DFT results

[AM05] lanthanum scandium bismuth antimonide (La₂Sc₂BiSb) (I4mm, #107), (100)-oriented surface, 6.8 Å thick film: theoretical electronic band gap = 0.0 eV
[PBEsol+DMFT] niobium monosulfide (NbS) (P3̄m1, #164): max. long-lived d moment (PM state) = 0.132 μB, maximum equal-time d-shell moment = 1.694 μB